Crystal	Space group	Case	Functional	Remark	Total energy with respect to the R3 configuration with 50% unlike-atom pairs [meV/atom]
ordered In₀.₅Al₁.₅O₃	R3̄, rhombohedral	R3̄-type order, 12% pairs of dissimilar atoms	LDA	doubtful: it includes the strain energy of another functional's geometry	9.367